Calculated properties

rev-vdW-DF2 predicts that an ultrathin sheet of orthorhombic tungsten dioxydibromide (WO2Br2) (Pmma) (1 layer) has a mean nearest-neighbor separation of 2.086 Å, a height difference Δz between the highest and lowest atoms of 4.937 Å, an a-axis length of 3.880 Å and a unit-cell parameter b of 7.548 Å.
PBE predicts that the orthorhombic Rb2SnO2 (100) surface (P212121) (11.8 Å film) has a mean nearest-neighbor separation of 2.375 Å, a film thickness measured between the outermost atomic centers of 9.392 Å and a closest atom–atom distance of 2.021 Å.